| Crystal | Symmetry | System | Method | Remark | Result |
|---|---|---|---|---|---|
| 4H-SiC | - | P-H pair (P$_{C}$–H$_{i}$), 4H polytype, charge 0, Cs symmetry, local vibrational mode: the 2nd highest of 3 | DFT (r2SCAN) | - | fraction of the mode's kinetic energy localized on the defect's H atom 0.94; polar angle θ of the displacement relative to c (defect H) 90 deg |
| amorphous HfO2 with 6.7 OH per nm² | - | H2O adsorbed on a full inhibitor layer of trichloro(propyl)silane (bound by Si(nPr)Cl3 + H* → SiC3H7Cl2* + HCl; 2.5 per nm²), 1.19 nm² cell | r2SCAN+rVV10 | one patch of a glass that a learned potential made | dipole moment change per cell upon adsorption (positive end outward = positive) 0.13 e Å; zero-point vibrational energy correction to E$_{ads}$ 0.10 eV; ΔS$_{ads}$ (harmonic, 250 °C, 1 bar) -142 J/(mol K) |
| the gas-phase reaction TiEt4 + HF → TiEt3F + C2H6 | - | - | r2SCAN-D4//PBE0-D3(BJ) | not checked against measurements | ΔrH(298 K) -242.7 kJ/mol |
| gaseous Fe(CO)3(N2) | - | name: tricarbonyl(dinitrogen)iron | ωB97M-V//ωB97X-D3(BJ) | - | Fe 3d contribution to the orbital from which the electron is removed in vertical ionisation 65 %; C 2p contribution to the orbital from which the electron is removed in vertical ionisation 16 %; O 2p contribution to the orbital from which the electron is removed in vertical ionisation 14 %; RMS radius of the orbital vacated by vertical ionization 1.5 Å |
| gas-phase dissociative ionization e⁻ + SiH3(SiMe3) → SiH2(SiMe3)⁺ + H + 2 e⁻ | - | - | PBE0-D3(BJ)//ωB97X-D3(BJ) | not checked against measurements | thermodynamic threshold (T = 0 K) 10.69 eV |
| anatase polymorph of TiO$_2$ with 1 Ga and 1 P incorporated substitutionally at Ti sites for every 16 formula units | - | energetically preferred among sampled configurations, mechanically free, P1 structure, axes a ≤ b of the anatase parent cell | DFT (LDA) | not checked against measurements; includes local shifts around the defects | avg. Ti polar shift ∥ a 0.007 Å; mean polar displacement Δ_Ti along b 0.006 Å; c component of the average Ti polar displacement 0.013 Å |
| amorphous phase of In-Ga-Zn-O with 3:1:1 cation stoichiometry | - | In atom (bonded to 5 O; to 6 O without the defect; 2.63 Å from the defect) at interstitial H (charge +1; as a hydroxyl; nearest metals Ga at 2.6 Å, In at 2.6 Å, In at 2.6 Å, In at 3.0 Å and Zn at 3.2 Å) | LAK on r2SCAN geometries | such values missed their lab check, which had only other elements; a learned potential made the glass | ¹¹⁵In nuclear quadrupole coupling constant (C_Q) -268 MHz |
| wurtzite AlN with Ca on 8.33% of the cation sites and Hf on 8.33% of the cation sites | - | stress-free, one quasi-random Al40Ca4Hf4N48 cell, single domain | DFT (LDA) | the same calculation in r2SCAN+rVV10 missed its lab check | d33 10.8 pm/V; d31 -4.4 pm/V; d15 -3.9 pm/V; piezoelectric strain coefficient d33,f of a laterally clamped film, along c 6.91 pm/V |
| isolated neutral As–Re diatomic system | - | lowest-energy state found, with respect to the isolated atoms | scalar-relativistic LDA | not checked against measurements; lacks spin-orbit coupling, which matters here | interatomic potential energy U(r) at r = 1.6 Å 6.774 eV; interatomic potential energy U(r) at r = 1.8 Å -1.483 eV; interatomic potential energy U(r) at r = 2 Å -4.232 eV; interatomic potential energy U(r) at r = 2.2 Å -4.537 eV |
| vacancy of As beside a vacancy of As in free-standing monolayer arsenene (buckled honeycomb) | - | - | hybrid DFT (HSE06) | the carrier is lower when delocalised; a lower state was found; such values missed their lab check | donor level (+/0) above E$_v$ -0.39 eV; donor level (+/0) below E$_c$ 2.66 eV; position of the +1/0 defect transition level relative to E$_{vac}$ -6.24 eV |
| gas-phase oxygen transfer Ir(acac)(CO)2 + N2O → IrO(acac)(CO)2 + N2 | - | acac: acetylacetonate | PW6B95-D3(BJ)//ωB97X-D3(BJ) | the same calculation in ωB97M-V missed its lab check on activation energies | TS enthalpy at 298 K relative to separated reactants (singlet pathway, step 1 of 2) 180.7 kJ/mol |
| gaseous SiCl3(dmae) | - | dmae: 2-dimethylaminoethoxo | PBE0-D3(BJ) | - | d(Si-Cl), centre to ligand 2.036 Å; d(Si-O), centre to ligand 1.607 Å; d(Si-N), centre to ligand 3.162 Å; central Si atomic charge from intrinsic atomic orbitals 1.31 e; central-atom Si charge from Bader charge analysis 3.06 e |
| freestanding ZrO$_2$ membrane with (001) faces and 6 cation layers, derived from the tetragonal P42/nmc polymorph | - | indexed to lattice parameters 3.6, 3.6 and 5.2 Å, both faces N-substituted, each with 1 × (2 N for 3 O) per 26 Å² cell | r2SCAN+rVV10 | the same calculation in HSE06 missed its lab check; it may have no barrier to the lower form; only metastable; the k-mesh can miss a band edge | mean bulk-based ionization potential (IP) of the top and bottom surfaces 6.14 eV |
| amorphous phase of In-Ga-Zn-O with 1:1:2 cation stoichiometry | - | Zn atom (bonded to 5 O at 2.01 to 2.13 Å), no defects, quench #4 | r2SCAN with semicore states | such values missed their lab check; a learned potential made the glass | C_Q (e²qQ/h) of ⁶⁷Zn 24.3 MHz |
| isolated neutral Ag–Tl diatomic system | - | lowest-energy state found, with respect to the isolated atoms | scalar-relativistic LDA | not checked against measurements | interatomic potential energy U(r) at r = 0.4 Å 8384.4 eV; interatomic potential energy U(r) at r = 0.45 Å 5852.0 eV; interatomic potential energy U(r) at r = 0.5 Å 4220.4 eV; interatomic potential energy U(r) at r = 0.6 Å 2353.8 eV; interatomic potential energy U(r) at r = 0.7 Å 1359.1 eV; interatomic potential energy U(r) at r = 0.8 Å 804.8 eV |
| surface reaction BH$_2$_ads → BH_ads + H_ads on single-crystal Ru(10$\bar{1}$5) | - | - | optB88-vdW//rev-vdW-DF2 | the same calculation in rev-vdW-DF2 missed its lab check | reaction barrier measured from the adsorbed reactant 0.17 eV |
| cubic AlAs | F$\bar{4}$3m, #216 | coherent twin boundary with (111) as the twin plane, rotation twin, in-plane biaxial strain of −2%, repeat distance 36 Å along the normal | HSE06 on r2SCAN geometries | not checked against measurements | calculated energy gap E$_g$ of the pristine crystal (no fault) 1.916 eV |
| tetragonal (P42/nmc) phase of Hf$_{0.5}$Zr$_{0.5}$O$_2$ doped with Sr on 3.12% of cation sites, with 1.56% of the O sites vacant for charge compensation | - | on a (111) polar-phase template at +1% epitaxial strain, in its own energetically favored orientation, one Zr$_{16}$Hf$_{15}$SrO$_{63}$ quasirandom configuration | HSE06 on r2SCAN+rVV10 geometries | not checked against measurements; the tetragonal cell is distorted, and is tetragonal only on average | calculated energy gap (counting any defect levels) 5.69 eV |
| H-covered Si(001)-2×1, with its top layer of Ge | - | reaction H* + H* → H2(g) (recombinative desorption) at neighbouring atoms of two dimers in one row (Ge-H and Ge-H), in-plane supercell area 2.36 nm² | rev-vdW-DF2//r2SCAN+rVV10 | r2SCAN+rVV10 missed its lab check on barriers | barrier height 1.36 eV; energetic span of the reaction path, desorption included (largest rise from any state to a later one) 1.53 eV |
| low quartz (SiO$_2$) | - | Cu substitutional on Si (CuSi), N↑ − N↓ equivalent to 3 μB at q = 0 and 2 μB at q = -1 | hybrid DFT (HSE06) | such barriers missed their lab check, and real ones can be far lower | hole capture barrier from Marcus theory (initial charge state -1) 0.29 eV |
| amorphous SiOCN with 11% H (modelled as Si40O40N18C10H14) | - | reaction Si-N + H2 → Si-H + H-N of one molecule with one Si-N bond, at one 1.74 Å bond picked for a low transition state, with the attacked Si bonded to 1 O, 1 N and 2 C, and the leaving N to 1 H and 2 Si at angles of 113° and 121° to the bond, at the transition state | r2SCAN+rVV10 | the glass is a bond-switching model; the highest of 2 saddles | partial charge of the attacked silicon from Bader analysis 2.93 e; leaving N Bader charge -1.81 e; Bader charge of the molecule's attacking hydrogen -0.55 e; transferred-H Bader charge 0.40 e |
| polar orthorhombic (Pca21) HfO2 with Al on 6.25% of the cation sites and F on 3.12% of the anion sites | - | stress-free, one quasi-random Hf30Al2O62F2 cell, uniform polarization reversal through the tetragonal structure | DFT (LDA) | not checked against measurements; the tetragonal structure is distorted | polarization switching barrier 69.8 meV per formula unit; energy difference between the reversed and initial states at fixed dopant positions 22.7 meV per formula unit; c-axis spontaneous polarization, half the polarization change on switching 51.2 μC/cm² |
| one Ar atom on free-standing graphene with a six-atom hole (one ring) whose 6 rim atoms are replaced by O | - | at the transition state for passing through | r2SCAN+rVV10 | - | frozen-sheet ν̃_harm of the highest guest mode 179 cm-1; frozen-sheet ν̃_harm of the 2nd highest guest mode 165 cm-1 |
| β-Si$_3$N$_4$ | - | Hg substitutional on Si (HgSi), N↑ − N↓ equivalent to 2 μB at q = 0 and 1 μB at q = -1 | hybrid DFT (HSE06) | such barriers missed their lab check, and real ones can be far lower | hole capture barrier from Marcus theory (initial charge state -1) 0.04 eV |